{"compound": "S2V", "space_group": "R3m", "method": "PBEsol+SOC", "average DOS within approximately ±0.2 eV of the Fermi level [states/eV per atom]": 0.596, "largest atomic spin magnetic moment [Bohr magnetons]": 0.687, "maximum absolute m_orb over all atomic sites [Bohr magnetons]": 0.001}
{"compound": "AlCMoTa", "space_group": "P6_3mc", "method": "DFT (LDA)", "average DOS within approximately ±0.2 eV of the Fermi level [states/eV per atom]": 0.404}
{"compound": "HfAgPtZn", "space_group": "I-4m2", "system": "on the lattice of HfRhPtZn", "method": "DFT (LDA)", "average DOS within approximately ±0.2 eV of the Fermi level [states/eV per atom]": 0.532, "mean carrier speed at the Fermi energy [10⁵ m/s]": 3.743}
{"compound": "CuGeTi2", "space_group": "P4/mmm", "system": "-1% biaxial strain in the (001) plane", "method": "optB88-vdW", "average DOS within approximately ±0.2 eV of the Fermi level [states/eV per atom]": 1.004, "mean carrier speed at the Fermi energy [10⁵ m/s]": 2.626, "total energy per atom referenced to zero strain [meV atom⁻¹]": 1.042, "average of the two in-plane principal stresses (tension taken as positive) [GPa]": -1.031}